DFT results

hybrid DFT (HSE06) run on α-quartz SiO2 [P3221], B on Si's site next to Ge on Si's site, charge 0, spin 1/2, about C1 symmetry, nucleus: Ge with 4 O at 1.72 to 1.77 Å, part of the defect, 1.77 Å from the atom with the most spin (remark: the isotropic part lacks core polarization) finished: ⁷³Ge principal hyperfine coupling constant of smallest magnitude = 23.3 MHz, intermediate-magnitude principal value of the ⁷³Ge hyperfine tensor = 24.0 MHz, principal component of A(⁷³Ge) with the largest absolute value = 25.0 MHz
r2SCAN-D4//ωB97X-D3(BJ) run on the gas-phase dissociative ionization e⁻ + CN → N + C⁺ + 2 e⁻, parent molecule: cyano radical (remark: not checked against measurements) finished: thermochemical threshold at 0 K = 19.24 eV
r2SCAN+rVV10 run on polar orthorhombic (Pca21) HfO2 with Al on 3.12% of the cation sites and F on 1.56% of the anion sites, fully relaxed at zero stress, one Hf31AlO63F special quasirandom structure, uniform switching path that exchanges the polar and spacer layers finished: mean anion–cation relative displacement = 0.538 angstrom, mean effective charge of an anion over its switching displacement = -1.93 e
PBEsol in Quantum ESPRESSO on r2SCAN+rVV10 geometries run on short-circuited Pt(111)/Hf0.5Zr0.5O2(001)/Pt(111) capacitor with a polar Pca2_1 film, 8 cation planes in the ordered alloy film, lattice mismatch taken up by straining the fcc platinum, sharp-interface monodomain model, polarization relative to the cubic fluorite parent (remark: the same calculation in HSE06 missed its lab check; the electrode is strained by up to 5.7%; an electrode reconstructed) finished: electron barrier height for polarization directed away from the interface = 2.47 eV, n-type Schottky barrier with polarisation pointing towards the interface = 2.60 eV, Schottky barrier for holes Φ_Bp (P away from the contact) = 1.57 eV, p-type Schottky barrier with polarisation pointing towards the interface = 1.44 eV
r2SCAN+rVV10 run on glassy Hf2Si2O5N2, reaction Hf-N + NH3 → Hf-NH2 + H-N of one molecule with one Hf-N bond, transition state for one representative 2.38 Å Hf–N bond, attacked Hf coordinated by 4 O and 2 N, leaving N by 2 Si and 2 Hf at 94°, 96° and 141° to that bond (remark: a learned potential made the glass; other bonds change too; the highest of 2 saddles) finished: net charge on the attacked Hf by Bader partitioning = 2.61 e, Bader charge of the leaving nitrogen = -1.96 e, AIM charge on the nitrogen atom from the reactant molecule = -1.44 e, transferred-H Bader charge = 0.38 e
rev-vdW-DF2 run on Si(CH3)3(N(C(CH3)(NCH(CH3)2))(CH(CH3)2)) adsorbed on Cu(111) (remark: this method missed its lab check) finished: ΔE_ads (negative for stable adsorption) = -0.84 eV, ΔE_form (ref. CH4(g), NH3(g), SiH4(g), H2(g)) = 6.41 eV
DFT (r2SCAN) run on monoclinic Ga2O3, vacancy–Si defect pair (Va_Ga–Si_Ga), most favourable atomic arrangement for each defect charge (remark: not checked against measurements) finished: lowest eigenvalue of the elastic dipole tensor in charge state -2, with the Fermi level at the VBM (positive for lattice expansion) = -20.9 eV, intermediate principal value of the force dipole tensor (elastic dipole, positive for dilation of the crystal) in the -2 charge state, E_F at the valence band top = -0.7 eV, elastic dipole tensor, max. principal value (q = -2, E_F at VBM, > 0 for expansion) = 2.5 eV
transition-state theory on r2SCAN+rVV10 run on clean tungsten (110) surface, WCl5 adsorbed on a full inhibitor layer of aniline (bound by aniline → C6H6N* + ½ H2; 2.0 per nm²), less one molecule per cell,, 1.48 nm² supercell, gas pressure 10 Pa (remark: not checked against measurements; with estimated vibrations) finished: log10(equilibrium coverage) of the molecularly adsorbed species at 400 °C, as a fraction of sites and with reactions neglected = 0.0
HSE06-D3//r2SCAN+rVV10 run on SiMe3(NMe2) adsorbed on fluorinated α-Al2O3(0001), with 15.3 bridging F per nm², molecular adsorption, coverage 0.73 nm⁻² (remark: not checked against measurements) finished: binding energy to the surface (negative if bound) = -0.58 eV
rev-vdW-DF2 run on Nb_Ni defect 0.3 Å beneath the Ni/Si-terminated (111) surface of NiSi, b < a < c setting, Nb relaxes off-site finished: height of the niobium atom over the uppermost atoms of the pristine surface = -0.48 angstrom, off-site displacement of Nb = 1.31 angstrom, minimum Nb–Si interatomic distance = 2.46 angstrom, minimum Nb–Ni interatomic distance = 2.81 angstrom, Bader effective charge of Nb = 0.84 e, max. host atom displacement = 1.03 angstrom
DD-r2SCAN run on beta-Si3N4, vacancy–Si defect pair (Va_N–Si_N), 3-fold Si-coordinated N site (mean distance 1.73 Å) and 3-fold Si-coordinated N site (mean distance 1.74 Å), total magnetic moment 1 μB for q = +1 and 0 μB for q = 0, metastable configuration for q = 0 (remark: such values missed their lab check) finished: vertical emission energy for radiative electron capture at charge state +1 = 3.30 eV, E_abs for electron photoemission to the conduction band from q = 0 (vertical) = 5.29 eV, E_em for hole capture at q = 0 (vertical, if radiative) = 1.66 eV, vertical optical transition energy for hole ionization at q = +1 = 3.66 eV
optB88-vdW//rev-vdW-DF2 run on 1,3-CHD_ads → cyclo[CH2CHCHCHCHCH]_ads + H_ads on the (211) facet of Ir, chd: 1,3-cyclohexadiene (remark: the same calculation in rev-vdW-DF2 missed its lab check) finished: activation energy (E_a) relative to the adsorbed reactant state = 0.62 eV, E_TS relative to the gas-phase reactant = -2.69 eV
r2SCAN+rVV10 run on wurtzite GaN co-doped with Zn (25% of cation sites) and W (8.33% of cation sites), relaxed lattice parameters and positions (zero stress), one Ga32Zn12W4N48 SQS, no configurational averaging (remark: this method missed its lab check; the gap is narrow, which makes responses unsure) finished: ε∞ (E ⊥ c) = 6.56, out-of-plane optical dielectric constant (parallel to c) = 6.70
r2SCAN+rVV10 run on polar Pca2₁ Hf0.5Zr0.5O2 containing Ga on 6.25% of cation sites together with compensating O-site vacancies on 1.56% of O sites, (001)-oriented film, ε = -2% (biaxial), one Hf15Zr15Ga2O63 special quasirandom structure, monodomain, x1 along the long cell axis, x3 along P referenced to fluorite (remark: not checked against measurements) finished: effective piezoelectric coefficient d33,f of a clamped film along the film normal = -1.10 pm/V
DFT (PBEsol) run on wz-GaN with a cation-site Dy concentration of 4.17%, relaxed lattice parameters and positions (zero stress), one Ga46Dy2N48 SQS, no configurational averaging (remark: not checked against measurements) finished: c-axis longitudinal acoustic velocity with piezoelectric stiffening = 7.53 km s⁻¹
transition-state theory on r2SCAN+rVV10 run on clean ruthenium (0001) surface, reaction Ru(dmbd)(CO)3 → C9H9O3Ru* + H* (by C-H scission; Ru(dmbd)(CO)3 = tricarbonyl(2,3-dimethylbutadiene)ruthenium) at a full inhibitor layer of trimethoxy(propyl)silane (bound by Si(nPr)(OMe)3 → SiC6H15O3* + ½ H2; 1.9 per nm²), 1.57 nm² supercell, gas pressure 10 Pa (remark: not checked against measurements; an unconfirmed saddle; assumes that the H is carried off; the inhibitors move aside, over an unknown barrier; with estimated vibrations) finished: log10(r_net / s⁻¹) per site at 150 °C, competing reactions neglected = -13.8, log10(r_net / s⁻¹) per site at 250 °C, competing reactions neglected = -11.7, log10(r_net / s⁻¹) per site at 350 °C, competing reactions neglected = -10.2
harmonic transition-state theory on optB88-vdW//rev-vdW-DF2 run on Ni–ring bond cleavage in Ni(cyclo[CCHCHCHCH])(CH2CHCH2)* on Ni(111) to give adsorbed Ni(CH2CHCH2) and adsorbed cyclo[CCHCHCHCH] (remark: the same calculation in rev-vdW-DF2 missed its lab check on barriers; no saddle, and the path may rise further) finished: base-10 logarithm of the forward reaction rate constant in s⁻¹ at 200 °C = 4.7, base-10 logarithm of the forward reaction rate constant in s⁻¹ at 300 °C = 6.4, base-10 logarithm of the forward reaction rate constant in s⁻¹ at 400 °C = 7.4, log10 k_b (s⁻¹ per site, unit coverages) at 300 °C = 13.0
HSE06 (partly with r2SCAN force constants) + T-matrix and Boltzmann transport run on InAs, Y at the In position (Y_In), charge state 0, 1×10²⁰ defects per cm³ (remark: the same calculation in r2SCAN missed its lab check) finished: avg. phonon-defect scattering rate (ΔIFC only, f = 0.5 THz) = 0.21 ns⁻¹, avg. phonon-defect scattering rate (ΔIFC only, f = 1 THz) = 7.7 ns⁻¹, avg. phonon-defect scattering rate (ΔIFC only, f = 1.5 THz) = 68 ns⁻¹, avg. phonon-defect scattering rate (ΔIFC only, f = 2 THz) = 25 ns⁻¹
ωB97M-V with measured sublimation enthalpies and rev-vdW-DF2's formation energy of the solid run on reaction MoH2Cp2(g) + 2 SiCl4(g) + 4 H2(g) → MoSi2(s) + 2 CpH(g) + 8 HCl(g) (remark: this method missed its lab check) finished: reaction enthalpy at 298 K = 4.31 eV
hybrid DFT (HSE06) run on bixbyite In2O3 [Ia-3], Mg–F defect pair (Mg_In–F_O), most favourable atomic arrangement for each defect charge (remark: not checked against measurements) finished: (+/0) thermodynamic transition level above the valence band edge = 0.35 eV, pressure coefficient of the (+1/0) charge transition level with respect to the valence band edge = -11 meV/GPa, ∂(E_CBM − ε(+1/0))/∂P = 48 meV/GPa
DD-RSH-CAM run on HfZrO4 [P21], C at the Hf position (C_Hf), ordered alloy (remark: a charge may not be stable; the carriers may be the host's own) finished: (4+/3+) thermodynamic transition level above the valence band edge = 1.28 eV, (4+/3+) thermodynamic transition level below the conduction band edge = 5.46 eV, (3+/2+) thermodynamic transition level above the valence band edge = 1.49 eV, (3+/2+) thermodynamic transition level below the conduction band edge = 5.25 eV, (2+/+) thermodynamic transition level above the valence band edge = 1.63 eV, (2+/+) thermodynamic transition level below the conduction band edge = 5.11 eV
r2SCAN+rVV10 run on clean InP(001)-2×4 with mixed dimers, neutral Be atom on In's site, 2.77 nm² cell (remark: this method missed its lab check) finished: segregation energy from the sixth atomic layer to the top atomic layer, negative if favourable = 0.69 eV, segregation energy from the sixth atomic layer to the second atomic layer (a fourfold site next to two cations) (negative if favourable) = 0.14 eV, segregation energy from the sixth atomic layer to the second atomic layer (a threefold site next to one cation) (negative if favourable) = -0.02 eV, segregation energy to the 4th atomic layer from the 6th (negative = energetically favored) = -0.15 eV
PBE0-D3(BJ)//ωB97X-D3(BJ) run on gas-phase dissociative ionization e⁻ + tBuNHNH2 → NHtBu⁺ (rearranged) + NH2 + 2 e⁻, parent molecule: tert-butylhydrazine finished: thermochemical threshold at 0 K = 7.57 eV
ωB97M-V//ωB97X-D3(BJ) run on the gas-phase dissociation SnFBr⁺ → SnF + Br⁺ (remark: not checked against measurements) finished: fragmentation energy at 0 K = 5.00 eV
harmonic transition-state theory on r2SCAN+rVV10//rev-vdW-DF2 run on surface reaction CHNH(a) → HCN(a) + H(a) on the N termination of ε-TaN(10-11) (remark: the same calculation in rev-vdW-DF2 missed its lab check on barriers) finished: base-10 logarithm of the forward reaction rate constant in s⁻¹ at 200 °C = 1.6, base-10 logarithm of the forward reaction rate constant in s⁻¹ at 300 °C = 3.6, base-10 logarithm of the forward reaction rate constant in s⁻¹ at 400 °C = 5.0, log10 k_b (s⁻¹ per site, unit coverages) at 300 °C = -1.7
DFT (r2SCAN) run on layered hexagonal (held flat) Al0.75Sc0.25N with Ga on 8.33% of the cation sites, stress-free, one quasi-random Al32Sc12Ga4N48 cell finished: lattice parameter a = 3.401 angstrom, c-axis lattice parameter = 4.288 angstrom
HISS run on c-BN, O at the N position (O_N), spin magnetic moments of 0 and 1 μB in charge states +1 and 0, respectively (remark: one charge is never the lowest (negative U); from an extrapolated curve; such values missed their lab check) finished: relaxation energy in charge state 0, from the equilibrium geometry of charge state +1 = 1.13 eV, Huang–Rhys S of the final charge state 0 after a vertical transition at the geometry of charge state +1 = 15
LAK on r2SCAN geometries run on amorphous InGaZnO4 of low density (5.53 g/cm³), O atom (bonded to 2 In, 1 Ga and 1 Zn; 3.82 Å from the defect) at interstitial H (charge -1; as H on metal; nearest metals Ga at 1.6 Å, In at 2.5 Å, In at 2.5 Å, Zn at 2.6 Å and Ga at 2.6 Å) (remark: such values missed their lab check; a learned potential made the glass; usually not the lowest form at this charge) finished: oxygen-17 quadrupolar coupling C_Q = -2.67 MHz
HSE06 on r2SCAN+rVV10 geometries run on HfO2 in the tetragonal P42/nmc structure with Al replacing 6.25% of the cations, charge-balanced by vacancies on 1.56% of the O sites, epitaxial constraint: polar phase (111), biaxial strain -3%, orientation of lowest energy for this phase, 1 SQS, Hf30Al2O63 (remark: not checked against measurements; the tetragonal cell is distorted, and is tetragonal only on average) finished: calculated electronic band gap (counting any defect levels) = 5.88 eV
DFT (r2SCAN) run on interstitial H near the interface of amorphous Al2O3 on amorphous SiO2, 0.3 Å into the amorphous SiO2 from interface 2, bonded to 1 O at charge +1, bonded to 1 Al at charge -1 (remark: one site in one model; shallow levels aren't counted; its depth differs with its charge) finished: lowest-formation-energy charge state with the Fermi level at the valence band edge of amorphous Al2O3 = 1 e, q(E_F = E_CBM), a-Al2O3 = -1 e
DFT (r2SCAN) run on H_i in a-In-Ga-Zn-O (In:Ga:Zn = 2:1:2), q = -1, d(H–In) = 1.83 Å, 2.22 Å, d_min(H···O) = 2.49 Å (remark: a learned potential made the glass; this method's wavenumbers just missed their lab check) finished: highest harmonic vibrational frequency of H = 1446 cm-1, Bader charge of the hydrogen atom = -0.45 e
r2SCAN+rVV10 run on one Ca atom on free-standing graphene with a divacancy rebuilt as three pentagons and three heptagons (remark: not checked against measurements) finished: through-plane migration barrier across the sheet from the landing site = 8.52 eV